DFT results

With r2SCAN, we obtain for Tl2LiAgBr2Cl2 (Pmm2) (on the lattice of Cs2LiAgBr2Cl2) a strong-absorption onset (α = 10 μm⁻¹) of 3.874 eV, a reflectance at 589 nm of 12.30 %, a refractive index at 589 nm of 2.081, an imaginary part of the refractive index at 589 nm of 0.000, a refractive index at 193 nm of 1.469 and an imaginary part of the refractive index at 193 nm of 1.226.
Calculations on the gallium aluminum phosphide Ga2Al3P5 (Cm, #8) with PBEsol yield a strong-absorption onset (α = 10 μm⁻¹) of 2.965 eV, a reflectance at 589 nm of 31.49 %, a refractive index at 589 nm of 3.558, an imaginary part of the refractive index at 589 nm of 0.008, a refractive index at 193 nm of 1.203 and an imaginary part of the refractive index at 193 nm of 2.771.